DFT results

1. Mo2WN (space group P63/mmc, #194): r2SCAN electronic DOS in a window of about ±0.2 eV centered on the Fermi energy 0.648 states/eV per atom
2. BaPt3Cu2 (space group P6/mmm, #191): r2SCAN formation energy per atom -0.57 eV atom⁻¹
3. Pb2TiSnO6 (space group P4/mmm): TASK (remark: doubtful) average electron effective mass 0.83 mₑ
4. V2CrRh9 (space group P4/mmm, #123), using the V2CrCo9 cell parameters: HSE06 calculated VBM–CBM gap 0.00 eV
5. V4AgAuS8 (space group Cm, #8), external pressure of 4.5 GPa: PBEsol+DMFT calculated VBM–CBM gap 0.00 eV
6. Ag8CuBi3 (space group P3m1, #156): HSE06 (remark: doubtful) electronic DOS in a window of about ±0.4 eV centered on the Fermi energy 0.323 states/eV per atom
7. CsRbNa2Cd2O4 (space group C2, #5), (001) biaxial strain, ε = -1.2%: PBEsol average electron effective mass 0.30 mₑ
8. RbAlP (space group C2/m, #12): HSE06 lattice parameter a 10.69 Å, lattice constant b 3.956 Å, c-axis length 8.459 Å, volumetric mass density 3.057 g/cm^3, average nearest-neighbor distance 2.693 Å, lattice parameter β (conventional cell) 119.4 degrees
9. BeAs2 (space group C2/c, #15), external pressure of 12 GPa: HSE06 calculated smallest direct gap 1.046 eV, harmonic mean of the directional hole effective masses 0.206 mₑ
10. TaSe5 (space group Cmcm, #63), +1% (100) biaxial strain, out-of-plane dimension fixed: HSE06+D3(BJ) electronic DOS in a window of about ±0.4 eV centered on the Fermi energy 0.249 states/eV per atom, strain-induced change in total energy 1.249 meV atom⁻¹, mean in-plane stress σ_∥ (positive = tensile) 0.824 GPa
11. TiP2O6F2 (space group P-3m1, #164): r2SCAN+rVV10 calculated smallest direct gap 2.763 eV
12. Ag3PO4 (space group P-43n), +0.8% uniaxial strain along [001]: HSE06 strong optical absorption onset E_onset at 10 μm⁻¹ 5.185 eV, optical reflectance for 589 nm light 8.672 %, refractive index at 589 nm 1.835, k at 589 nm 0.008, refractive index at 193 nm 2.163, k at 193 nm 0.457; vs measured: unstrained Ag3PO4 (cubic H2_1, P-43n): refractive index 1.975 (at 589 nm)
13. Ga4AlBAs6 (space group P3m1, #156), (11-20) biaxial strain, ε = +1%: PBEsol average volume per atom 21.8 Å³/atom
14. Y2RePt3Si4 (space group P-4m2, #115), (001) biaxial strain, ε = +1.5%: HSE06 calculated VBM–CBM gap 0.00 eV
15. PtSeBr (space group C2/m, #12): rev-vdW-DF2 (remark: doubtful: it relaxed to a cell whose proportions differ from the given one's by over 8%) harmonic mean of the directional hole effective masses 1.074 mₑ
16. BaCdNH (space group P63mc, #186): WC average electron effective mass 0.24 mₑ
17. NaMnHf2F11 (space group C2/m): PBE+U formation energy per atom -3.84 eV atom⁻¹
18. MnCoZn2 (space group I4/mmm, #139): r2SCAN average volume per atom 12.8 Å³/atom
19. Li5NBr2 (space group Immm, #71), +3% (001) biaxial strain, out-of-plane dimension fixed: HSE06 calculated VBM–CBM gap 3.15 eV
20. Pt7Cu (space group Fm-3m, #225): WC electronic DOS in a window of about ±0.2 eV centered on the Fermi energy 1.230 states/eV per atom
21. AuCuSe (space group Cmcm): MACE-MPA-0 (machine-learned potential) average volume per atom 21.0 Å³/atom
22. Cs2NpBr6 (space group Fm-3m, #225): LDA+U net magnetization 0.33 μB/atom
23. Pt2ZnIn2 (space group P-3m1, #164), external pressure of 8 GPa: r2SCAN average volume per atom 17.6 Å³/atom
24. hematite (ferric oxide): M06-SX maximum site-projected spin moment 4.326 μ_B; vs measured: ordered moment 5 μB (α, corundum, for Fe, approximate, neutron diffraction)
25. CsLaTa2O6 (space group Fm-3m): MACE-MPA-0 (machine-learned potential) incompressibility 179 GPa
26. VCrMnGe (space group F-43m, #216), uniaxial [110] strain of -2.4%: PBEsol+DMFT maximum long-time d-shell magnetic moment in the paramagnetic phase 0.699 μ_B, instantaneous d-shell moment (maximum over sites) 2.069 μ_B, m*/m_band 1.692
27. Ni2Pd4Au3In3 (space group P3m1, #156): r2SCAN electronic DOS in a window of about ±0.4 eV centered on the Fermi energy 0.527 states/eV per atom
28. AuGa4Sb (space group R-3m): PET-MAD-S 1.6 (machine-learned potential) formation energy per atom -0.01 eV atom⁻¹
29. NbInF3 (space group Pm-3m, #221): r2SCAN-L electronic DOS in a window of about ±0.2 eV centered on the Fermi energy 1.385 states/eV per atom
30. Ca3SeO6 (space group R-3): r2SCAN formation energy per atom -2.39 eV atom⁻¹
31. MgCd3SeTe3 (space group P3m1, #156), -3.6% (0001) biaxial strain, out-of-plane dimension fixed: PBEsol median photon energy hν for optical transitions 4.551 eV, strain-induced change in total energy 28.25 meV atom⁻¹, mean in-plane stress σ_∥ (positive = tensile) -3.993 GPa
32. indium antimonide (space group P63/mmc, #194), external pressure of 1 GPa: LDA electronic DOS in a window of about ±0.2 eV centered on the Fermi energy 0.523 states/eV per atom